Computed values

| Compound | Space group | Case | Theory | Remark | Result | observed |
|---|---|---|---|---|---|---|
| TiNb$_3$Co$_7$Al | R3m, no. 160 | - | PET-OMat-S (machine-learned potential) | - | C$_{44}$ 85.37 GPa; Poisson's ratio (Hill) 0.272; longitudinal wave speed c$_L$ in a polycrystal 6.293 km s⁻¹; aggregate shear-wave velocity V$_S$ 3.523 km s⁻¹; Debye temperature Θ$_D$ from the average sound velocity 497.5 K | - |
| HfVO$_4$ | P$\bar{4}$2$_1$m, no. 113 | - | PET-OMat-S (machine-learned potential) | - | C$_{44}$ 104.3 GPa; Poisson's ratio (Hill) 0.294; longitudinal wave speed c$_L$ in a polycrystal 7.042 km s⁻¹; aggregate shear-wave velocity V$_S$ 3.806 km s⁻¹; Debye temperature Θ$_D$ from the average sound velocity 560.5 K | - |
| D022 vanadium trialuminide | - | - | PET-OMat-S (machine-learned potential) | - | C$_{44}$ 94.73 GPa; Poisson's ratio (Hill) 0.204; longitudinal wave speed c$_L$ in a polycrystal 8.022 km s⁻¹; aggregate shear-wave velocity V$_S$ 4.890 km s⁻¹; Debye temperature Θ$_D$ from the average sound velocity 656.2 K | - |
| Ta$_2$MoOs | Fm$\bar{3}$m, no. 225 | on the lattice of Ta2MoFe | PBEsol | - | C$_{44}$ 148.9 GPa; Poisson's ratio (Hill) 0.299; longitudinal wave speed c$_L$ in a polycrystal 5.756 km s⁻¹; aggregate shear-wave velocity V$_S$ 3.085 km s⁻¹; Debye temperature Θ$_D$ from the average sound velocity 415.4 K | - |
| Ca$_2$NiCu$_3$Ga$_4$ | P$\bar{4}$m2, no. 115 | - | MACE-MPA-0 (machine-learned potential) | - | C$_{44}$ 14.63 GPa; Poisson's ratio (Hill) 0.371; longitudinal wave speed c$_L$ in a polycrystal 3.919 km s⁻¹; aggregate shear-wave velocity V$_S$ 1.774 km s⁻¹; Debye temperature Θ$_D$ from the average sound velocity 228.1 K | - |
| Mg$_4$Hg$_4$S$_7$Se | P3m1, no. 156 | - | PET-OMat-S+D3(BJ) (machine-learned potential) | - | C$_{44}$ 13.62 GPa; Poisson's ratio (Hill) 0.372; longitudinal wave speed c$_L$ in a polycrystal 3.873 km s⁻¹; aggregate shear-wave velocity V$_S$ 1.749 km s⁻¹; Debye temperature Θ$_D$ from the average sound velocity 202.2 K | - |
| RhPd3Cu4 | I4/mmm | - | MACE-MPA-0 (machine-learned potential) | - | C$_{44}$ 99.08 GPa; Poisson's ratio (Hill) 0.363; longitudinal wave speed c$_L$ in a polycrystal 4.425 km s⁻¹; aggregate shear-wave velocity V$_S$ 2.050 km s⁻¹; Debye temperature Θ$_D$ from the average sound velocity 287.3 K | - |
| Pt$_3$Co$_5$Pd$_2$ | P3m1, no. 156 | - | EAM (force field) | - | C$_{44}$ 55.03 GPa; Poisson's ratio (Hill) 0.374; longitudinal wave speed c$_L$ in a polycrystal 4.652 km s⁻¹; aggregate shear-wave velocity V$_S$ 2.089 km s⁻¹; Debye temperature Θ$_D$ from the average sound velocity 298.4 K | - |
| Ti$_3$Ru$_4$Ni$_2$Al$_3$ | P$\bar{3}$m1, no. 164 | P-3m1 order with 67% unlike pairs | PET-OMat-S (machine-learned potential) | - | C$_{44}$ 90.69 GPa; Poisson's ratio (Hill) 0.285; longitudinal wave speed c$_L$ in a polycrystal 6.536 km s⁻¹; aggregate shear-wave velocity V$_S$ 3.586 km s⁻¹; Debye temperature Θ$_D$ from the average sound velocity 498.2 K | - |
| Mn$_2$CoGe | P4/mmm, no. 123 | - | MACE-MPA-0 (machine-learned potential) | - | C$_{44}$ 128.3 GPa; Poisson's ratio (Hill) 0.260; longitudinal wave speed c$_L$ in a polycrystal 5.257 km s⁻¹; aggregate shear-wave velocity V$_S$ 2.994 km s⁻¹; Debye temperature Θ$_D$ from the average sound velocity 430.2 K | - |
| WCo$_3$ | Pm$\bar{3}$n, no. 223 | - | r2SCAN | - | C$_{44}$ 71.94 GPa; largest atomic spin magnetic moment 1.165 μB; Poisson's ratio (Hill) 0.360; longitudinal wave speed c$_L$ in a polycrystal 5.444 km s⁻¹; aggregate shear-wave velocity V$_S$ 2.546 km s⁻¹; Debye temperature Θ$_D$ from the average sound velocity 374.4 K | - |
| MgCdMn2Te4 | R3m | - | HSE06 | not the ground state | C$_{44}$ 11.77 GPa; largest atomic spin magnetic moment 4.695 μB; Poisson's ratio (Hill) 0.345; longitudinal wave speed c$_L$ in a polycrystal 3.512 km s⁻¹; aggregate shear-wave velocity V$_S$ 1.708 km s⁻¹; Debye temperature Θ$_D$ from the average sound velocity 176.8 K | - |
| SrPbTeO$_6$ | P312, no. 149 | on the lattice of SrSnTeO6 | MACE-MPA-0 (machine-learned potential) | - | C$_{44}$ 34.59 GPa; Poisson's ratio (Hill) 0.334; longitudinal wave speed c$_L$ in a polycrystal 4.873 km s⁻¹; aggregate shear-wave velocity V$_S$ 2.435 km s⁻¹; Debye temperature Θ$_D$ from the average sound velocity 327.8 K | - |
| NiAs-type aluminum arsenide | P6$_3$/mmc, no. 194 | - | GFN1-xTB (tight binding) | doubtful: it relaxed to a cell whose proportions differ from the given one's by over 8% | C$_{44}$ 32.64 GPa; Poisson's ratio (Hill) 0.379; longitudinal wave speed c$_L$ in a polycrystal 4.778 km s⁻¹; aggregate shear-wave velocity V$_S$ 2.111 km s⁻¹; Debye temperature Θ$_D$ from the average sound velocity 277.4 K | AlAs (F-43m): Poisson's ratio = 0.27, longitudinal speed of sound = 5.7 km/s (approximate, derived from GaAs/AlAs superlattice line frequencies with elastic model, along growth axis, Raman folded acoustic phonons), Debye temperature = 416 K (single crystal) |
| In$_4$GaN$_5$ | R$\bar{3}$m, no. 166 | - | MACE-MPA-0 (machine-learned potential) | - | C$_{44}$ 88.35 GPa; Poisson's ratio (Hill) 0.287; longitudinal wave speed c$_L$ in a polycrystal 6.030 km s⁻¹; aggregate shear-wave velocity V$_S$ 3.293 km s⁻¹; Debye temperature Θ$_D$ from the average sound velocity 473.6 K | - |
| EuAuP | I$\bar{4}$m2, no. 119 | - | PET-OMat-S (machine-learned potential) | - | C$_{44}$ 30.11 GPa; Poisson's ratio (Hill) 0.291; longitudinal wave speed c$_L$ in a polycrystal 3.476 km s⁻¹; aggregate shear-wave velocity V$_S$ 1.886 km s⁻¹; Debye temperature Θ$_D$ from the average sound velocity 221.9 K | - |